DFT results

formula; symmetry; method; atomic volume [Å3/atom]
tetragonal Hf2La2O5Se2; I4/mmm, tetragonal; HSE06; 18